First-principles data

We ran r2SCAN+U on Ba4CoRe2O12 (space group R-3m, rhombohedral) (evaluated at temperature T = 600 K) and found that its median free path (heat carriers) is 7.7 nm, its median speed (heat carriers) is 2.3 km/s and its median lifetime (heat carriers) is 3.3 ps.
When SrLaGa3O7 (space group Cmm2, orthorhombic) (evaluated at temperature T = 300 K) is calculated with r2SCAN meta-GGA, the median free path (heat carriers) is 5.6 nm, the median speed (heat carriers) is 2.6 km/s and the median lifetime (heat carriers) is 2.1 ps.
We ran r2SCAN meta-GGA on MgZnPtO4 (space group Imma, orthorhombic) (evaluated at temperature T = 600 K) and found that its median free path (heat carriers) is 76 nm, its median speed (heat carriers) is 3.1 km/s and its median lifetime (heat carriers) is 22 ps.
We ran r2SCAN meta-GGA on Mg6Ge2Si (space group Immm) (at 300 K) and found that its median free path (heat carriers) is 28 nm, its median speed (heat carriers) is 3.3 km/s and its median lifetime (heat carriers) is 8.3 ps.